At the DFT-PBEsol level, VMoGe4 (Pmc21) shows a formation energy per atom of -0.22 eV per atom.
According to DFT-r2SCAN, Sn₂GeSi (Pmm2, #25) (-0.75% isotropic strain within the (100) plane) has an average DOS within approximately ±0.2 eV of the Fermi level of 0.036 states/eV per atom, a total energy per atom referenced to zero strain of 1.429 meV per atom and a ⟨σ∥⟩ (tension positive) of -1.009 GPa.
According to PET-OMat-S (machine-learned potential), PbCdSTe (R3m, #160) has a V/N of 27.7 Å³/atom.
At the r2SCAN+D3(BJ) level, CsZn₂Al₂ (I4/mmm, #139) shows an average DOS within approximately ±0.2 eV of the Fermi level of 0.581 states/eV per atom.
At the DFT-PBE level, CrMoN2 (P-3m1) (remark: doubtful; without LO-TO splitting) shows a highest-frequency Γ mode without LO–TO splitting of 616 1/cm.
According to PBE+D3(BJ), Ti₄S₄Se₃Te (P3m1, #156) has a density ρ of 4.724 g cm⁻³, a ⟨dNN⟩ of 2.509 Å, a lattice parameter a of 3.387 Å, a c of 24.20 Å and a ⟨d⟩ from the Ti site to its 6 NNs of 2.523 Å.
According to DFT-PBE, a nanosheet of SnSe₂ (stannic selenide) (at the lattice parameters of ZrSe₂) has a calculated bandgap energy of 0.72 eV.
At the rVV10 level, Al2B4N5As (Cm) shows a mean first-shell distance at the As site of 2.075 Å.
At the DFT-PBE level, Mn₂CoPd (P4/mmm, #123) shows a lowest zone-center optical phonon frequency (negative if imaginary) of 149.9 1/cm.
At the DFT-PBEsol level, alpha-AlF3 (R-3c) (+3% biaxial strain in the (0001) plane, other dimensions held) (remark: without LO-TO splitting) shows a highest-frequency Γ mode without LO–TO splitting of 697 1/cm.
At the DFT-PBEsol level, Hf₄AuAgAl₆ (C2/m, #12) (-2% isotropic strain within the (001) plane) shows a V/N of 16.6 Å³/atom.
According to DFT-PBE, ScVInC (P-6m2, #187) (remark: doubtful: it includes the strain energy of another functional's geometry) has a formation energy per atom of -0.45 eV per atom.
According to r2SCAN+D3(BJ), SnSi₂O₆ (C2, #5) has a calculated bandgap energy of 3.85 eV.
At the DFT-PBE level, K2Te (Fm-3m) (-0.5% biaxial strain in the (110) plane) shows a total energy per atom referenced to zero strain of 0.169 meV per atom and a ⟨σ∥⟩ (tension positive) of -0.118 GPa.
According to DFT-HSE06, Sc₂CaHfO₆ (R3, #146) has a calculated min. direct gap of 6.340 eV.
According to DFT-PBE, μ-Nb₇Ni₆ (+2% isotropic strain within the (0001) plane) has a lattice parameter a of 5.026 Å, a c of 26.52 Å, a density ρ of 8.609 g cm⁻³, a ⟨dNN⟩ of 2.572 Å, a shortest Nb nearest-neighbour distance of 2.551 Å and a largest Nb–ligand distance in the first coordination shell of 3.196 Å.